Calculated properties

transition-state theory with Eckart tunneling on ωB97M-V//ωB97X-D3(BJ) gives the gas-phase reaction MoO2Cl2 + C6H5OH → MoO2(OC6H5)Cl + HCl (second reactant: a molecular model of a phenolic hydroxyl; surface modeled: an oxidised carbon mask, or a resist) (remark: not checked against measurements) a log10 of the high-pressure-limit rate constant (cm³ molecule⁻¹ s⁻¹) at 100 °C of -21.2, a log10 of the high-pressure-limit rate constant (cm³ molecule⁻¹ s⁻¹) at 200 °C of -20.0, a log10 of the high-pressure-limit rate constant (cm³ molecule⁻¹ s⁻¹) at 300 °C of -19.2 and a log10 of the high-pressure-limit rate constant (cm³ molecule⁻¹ s⁻¹) at 400 °C of -18.6.
scalar-relativistic r2SCAN gives a two-atom system of uncharged O and Rb in free space (energetically most favorable electronic state identified) an E_HOMO at R = 1.6 Å of -4.32 eV, an E_HOMO at R = 1.8 Å of -4.95 eV and an E_HOMO at R = 2 Å of -4.31 eV.
r2SCAN+rVV10 gives the ligand transfer Cl* + BBr3 → Br* + BClBr2, which hands Br to a top Hf atom (originally bonded to 4 O and 3 Cl) on chlorinated monoclinic HfO2(-111), with 9.2 Cl per nm² (1.31 nm² cell) (remark: includes the strain of a crowded layer) a Br-Hf separation at the saddle point (bond formed in the reaction) of 2.92 Å, a B-Cl separation at the saddle point (bond formed in the reaction) of 1.86 Å, a B-Br separation at the saddle point (bond broken in the reaction) of 2.11 Å, a Cl–Hf distance at the saddle point, shorter of two bonds broken by the reaction of 3.39 Å, a Cl-Hf interatomic distance at the saddle point, longer of two bonds the reaction breaks of 3.87 Å and an ω_imag at the TS, lower bound on its absolute value of 30 cm⁻¹.
r2SCAN meta-GGA predicts that a Zn atom (bonded to 4 O at 1.91 to 2.05 Å) (the higher in coupling of 2 such) in amorphous gallium zinc oxide with an atomic Ga:Zn ratio of 1:5 (no defects, quench #2) (remark: such values missed their lab check; a learned potential made the glass) has a QCC C_Q for Zn-67 of 17.2 MHz and an asymmetry parameter of the nuclear quadrupole interaction of 0.19.
HSE06 (partly with r2SCAN force constants) + T-matrix and Boltzmann transport gives Ba on Si's site in 3C-SiC (F-43m) (charge +2, 4 unpaired electrons, no free-carrier scattering, 1e20 defects/cm³) (remark: the same calculation in r2SCAN missed its lab check on dopants that give free carriers; the defect's scattering is probably a little low; leaves out scattering by the defect's spin or reorientation; may not be converged in the phonon mesh) a κ_L (300 K, defect IFC perturbation only) of 222 W/m·K.
HSE06 hybrid DFT gives vanadium (V, which isn't a vacancy) on In's site in bixbyite In2O3 (Ia-3) (on the In site with 6 O neighbours at a mean 2.19 Å, net spin 1 μB at charge +1 and 2 μB at charge 0) (remark: from an extrapolated curve; such values missed their lab check) a relaxation energy in charge state 0, from the equilibrium geometry of charge state +1 of 1.18 eV and a Huang-Rhys parameter for charge state 0, from the relaxed geometry of charge state +1 of 24.
transition-state theory on r2SCAN+rVV10 predicts that the reaction Mo(CO)6 → MoC6O6(NH2)* (in which the surface's Si-N bond parts, with what it took from the surface in brackets) at a full inhibitor layer of 2,2,6,6-tetramethyl-3,5-heptanedione (enol) (bound by Hthd + NH2* → C11H19O2* + NH3; 1.7 per nm²) on a-Si3N4 with 4.3 NH2/nm² and 4.3 NH/nm² (1.16 nm² surface unit cell, gas-phase pressure of 10 Pa) (remark: not checked against measurements; from a constrained structure, not a true saddle; its edge-sharing tetrahedra may be unusually reactive; one patch of a glass that a learned potential made; the final products' energy is unknown; the slab has a lower form; with estimated vibrations) has a log10 of net reaction events per site per second at 150 °C, disregarding competing reactions of -50.1, a log10 of net reaction events per site per second at 250 °C, disregarding competing reactions of -40.6 and a log10 of net reaction events per site per second at 350 °C, disregarding competing reactions of -34.1.
r2SCAN meta-GGA predicts that an In atom (neighbours O at 2.03, 2.10, 2.12, 2.17 and 2.24 Å; nearest metal Ga at 2.96 Å; 4.79 Å from the defect) at an O vacancy (charge +1; the missing O was bonded to 1 In, 1 Ga and 2 Zn; nearest metals Ga at 1.8 Å, Zn at 2.1 Å, Zn at 2.1 Å, In at 2.7 Å and In at 3.2 Å) in amorphous InGaZnO4 (remark: a learned potential made the glass; this form is never the stable one in HSE06) has a site-projected s spin magnetisation (PAW sphere) of 0.002 electrons, an on-site p spin magnetisation within the PAW radius of 0.001 electrons and a l = 2 spin population in the atom's PAW augmentation sphere of 0.000 electrons.
r2SCAN+rVV10 predicts that HexSH adsorbed on amorphous SiO2 with 2.1 OSiMe3 and 2.1 OH per nm² (molecular adsorbate, areal density 0.69 nm⁻²) (remark: not checked against measurements; one small patch, and a learned potential made the glass; the surface is metastable, as it has a lower form) has an adsorption energy, defined as E(adsorbate/surface) − E(surface) − E(free adsorbate) of -0.70 eV.
DFT (PBEsol) gives FeB-type TiSi (Pnma) (remark: not checked against measurements) a ballistic conductance per unit area across the (001) plane of 0.244 ×10¹⁵ S/m², a ballistic conductance per unit area across the (100) plane of 0.246 ×10¹⁵ S/m², a ballistic conductance per unit area across the (010) plane of 0.258 ×10¹⁵ S/m², a ballistic conductance per unit area across the (110) plane of 0.253 ×10¹⁵ S/m², a ballistic conductance per unit area across the (101) plane of 0.251 ×10¹⁵ S/m² and a ballistic conductance per unit area across the (011) plane of 0.257 ×10¹⁵ S/m².
r2SCAN+rVV10 predicts that a top Al atom (originally bonded to 3 N and 3 F) carrying 1 Cl (the surface has 1 F fewer) on AlN(0001), with three F for every four top Al atoms (surface area of 1.33 nm² per cell) (remark: the polar slab has an unscreened field) has a Bader atomic charge of Al of 2.49 e, an Al atom outward displacement of -0.21 Å, a shortest bond length between the Al atom and the surface of 1.86 Å and a number of remaining Al–surface bonds of 3.
ωB97M-V/SMD//B3LYP-D4 gives aqueous Ge-Sn scission with OH⁻ as the etching species (Ge(OH)3-SnH3 cluster for GeSn) (3 additional explicit water molecules, 1 M etchant, associative mechanism) (remark: this method missed its lab check) a ΔE_el(separated reactants → product complex) of -47.3 kJ/mol.
a mean-field microkinetic model on optB88-vdW//rev-vdW-DF2 (worse than guessing on published processes) predicts that the RuCl4–purge–SiHCl3–purge–H2–purge sequence for thermal atomic layer deposition of RuSi on RuSi(110) (CsCl prototype, Ru/Si surface termination) (doses: 10 Pa for 2 s then 100 Pa for 10 s then 100 Pa for 10 s, with 5 s purges) (remark: this model missed its lab check; growth from the precursor alone may be false; some by-products' volatility is assumed; a dose's limit may be the assumed depth at some temperatures) has a lower limit of the ALD temperature window (scanned from 50 to 400 °C) of 150 °C and a high-temperature end of the ALD window for a scan from 50 to 400 °C of 325 °C.
r2SCAN+rVV10 predicts that an (100)-oriented 180° domain boundary in polar orthorhombic ZrO2, space group Pca2_1 (tetragonal distortion pattern preserved, polar layers aligned, strain perpendicular to the polar axis of 0% along a and +1.5% along b) (remark: not checked against measurements) has a domain wall formation energy per unit area of 184.8 mJ/m², a DW motion barrier for a uniform one-step displacement of the whole wall, O confined to its cation tetrahedron of 67.5 mJ/m², a critical field for rigid domain-wall motion at 0 K with oxygen remaining in its cation tetrahedron of 7.3 MV/cm, a ΔP across the domain wall with O confined to its cation tetrahedron of 102.3 μC/cm2 and a normal expansion at the domain wall, δ_⊥ of 3 pm.
RPBE//r2SCAN+rVV10 gives a full inhibitor layer of isopropanol (bound by iPrOH → C3H7O* + ½ H2) on bare tungsten(110) (in-plane cell area 1.48 nm², areal density of 4.0 molecules/nm²) (remark: r2SCAN+rVV10 missed its lab check on layers' densities and losses) a mean reaction energy, ΔE_rxn, per molecule of -0.33 eV and a reaction energy for re-adsorption of the most weakly bound molecule of 0.52 eV.
ωB97M-V/C-PCM//B3LYP-D4 predicts that the aqueous cleavage of the Si-N bond of Si(NH2)3-NHSiF3 (a cluster model of silicon nitride) by water (helped by H3PO4) (3 further explicit waters, etchant at 1 mol/L, associative path) (remark: this method missed its lab check; the change with temperature is unreliable; probably overstates the barrier, as another protonated group would leave first; ωB97M-V's Si-N barriers are far below those from measured etch rates) has a log10 of the pseudo-first-order Eyring rate constant per bond in s⁻¹ at 80 °C and 1 mol/L etchant of -6.1 and a log10 of the pseudo-first-order Eyring rate constant per bond in s⁻¹ at 160 °C and 1 mol/L etchant of -2.6.